tetragonal Pb2ZrSnO6 (P4/mmm, no. 123) by PBE => calculated smallest valence-to-conduction band gap at the same k-point 2.357 eV
orthorhombic PbS (Cmcm, no. 63) by r2SCAN => calculated smallest valence-to-conduction band gap at the same k-point 1.439 eV [experimental value: PbS (rocksalt, Fm-3m): smallest direct gap 0.41 eV (300 K, direct)]
Mg3Zn2O5 (C2/m), +1.6% biaxial strain in the (001) plane, other dimensions held by PBE+D4 => calculated smallest valence-to-conduction band gap at the same k-point 2.488 eV
tetragonal BaO2 (I4/mmm, no. 139), +1.6% biaxial strain in (100), no Poisson relaxation by PBE0@PBE => calculated smallest valence-to-conduction band gap at the same k-point 4.671 eV